DFT results

1. In2SnGeGa2S6 (space group #38): rMS-RPBEl density of states within about 0.4 eV of the Fermi energy 0.344 states/eV per atom
2. La3Sc3P2As3Sb (space group #8): HSE12s density of states within about 0.4 eV of the Fermi energy 0.093 states/eV per atom
3. HfSnPt2S8 (space group P2/m), -2% biaxial strain in the (001) plane: LDA density of states within about 0.4 eV of the Fermi energy 0.262 states/eV per atom
4. orthorhombic Mo2C, +0.5% equibiaxial strain in (100): r2SCAN density of states within about 0.4 eV of the Fermi energy 0.541 states/eV per atom, strain energy E_s 0.795 meV per atom, avg. in-plane stress (+ = tension) 2.266 GPa
5. ordered Hf0.25Ti0.75Se2 (space group #12), -0.75% equibiaxial strain in (001): GFN1-xTB (tight binding) (remark: doubtful: it relaxed to a cell whose proportions differ from the given one's by over 8%) density of states within about 0.4 eV of the Fermi energy 1.621 states/eV per atom, strain energy E_s 0.964 meV per atom, avg. in-plane stress (+ = tension) -0.949 GPa
6. HfWN2 (space group #174): LAK density of states within about 0.4 eV of the Fermi energy 0.149 states/eV per atom
7. Ba3Sc2ZrO9 (space group #164): PBEsol density of states within about 0.4 eV of the Fermi energy 0.804 states/eV per atom
8. Fe2CoPd9 (space group #123): PBEsol density of states within about 0.4 eV of the Fermi energy 1.141 states/eV per atom, near-E_F spin polarization -53.80 %, maximum spin magnetic moment on a single atom 3.233 μ_B
9. NbRu2CoAl2 (space group #51): PBEsol density of states within about 0.4 eV of the Fermi energy 0.381 states/eV per atom, near-E_F spin polarization -0.35 %, maximum spin magnetic moment on a single atom 0.092 μ_B
10. YZrTiNi9 (space group #160), -1% equibiaxial strain in (0001): r2SCAN density of states within about 0.4 eV of the Fermi energy 1.014 states/eV per atom, strain energy E_s 2.752 meV per atom, avg. in-plane stress (+ = tension) -3.566 GPa
11. Y2Cu4Sb5 (space group #139): LDA density of states within about 0.4 eV of the Fermi energy 0.302 states/eV per atom
12. SrPdFeAs2 (space group F222): PBEsol density of states within about 0.4 eV of the Fermi energy 0.579 states/eV per atom, maximum spin magnetic moment on a single atom 2.265 μ_B